First-principles data

crystal	space group	system	method	remark	result
rhombohedral yttrium scandium oxide (Y3ScO6)	R-3	-	CAM-B3LYP	-	calculated largest gap near E_F 9.345 eV; calculated electronic gap between occupied and empty levels 9.345 eV
orthorhombic potassium lithium oxide (KLiO)	Cmce	-	HISS	-	calculated E_gap 4.82 eV
rhombohedral barium lanthanum yttrium oxide (Ba3La2Y2O9)	R3	-	AM05	doubtful: it includes the strain energy of another functional's geometry	Ba3Y4O9–Ba3La4O9 mixing energy (R3 endmembers as reference) -7.469 meV atom⁻¹
W2S3Te	-	Se-on-S substitution (Se_S) (site 2 of 3) in a sheet, doped with 8.33% selenium	HISS	doubtful	E_vac − E_VBM 6.43 eV
TiPd2In	P63/mmc	-	BEEF-vdW	doubtful: it includes the strain energy of another functional's geometry	ΔH_f -0.43 eV per atom
HfTeSe4	P2/m	sheet, 3 layers	PET-OMAD-S+D3(BJ) (machine-learned potential)	-	cleaving energy 0.65 J/m^2
trigonal NaCuBrI	P3m1	(11-20) slab, 6.5 Å thick film	HISS	-	calculated E_gap 4.47 eV
Ge2HfTiO6	R3m	-	PBEsol	-	single-crystal elastic constant C13 77.74 GPa; single-crystal elastic constant C33 139.7 GPa; single-crystal elastic constant C44 33.27 GPa; Poisson's ratio (Hill) 0.339; speed of sound (longitudinal, polycrystalline) 5.593 km/s; transverse wave speed c_T in a polycrystalline solid 2.759 km/s